Computed values

According to r2SCAN+rVV10, the etch step (*O)2SiCl2 + Cl2(g) → (*O)SiCl3 + *OCl (Cl2 breaking the Si-O back bond; once the site has reacted with 1 HCl) on (101)-oriented SiO$_2$ in the alpha-cristobalite phase with 4.9 surface Cl atoms per nm² (periodic slab with a lateral area of 1.63 nm²) has an E$_{HOMO}$ (slab, before reaction, vs. vacuum) of -8.29 eV, a position of the slab's lowest empty level prior to reaction, with the vacuum level set to zero of -1.85 eV and an outward supercell dipole with surface-bound products minus that of the starting surface of 0.18 e Å.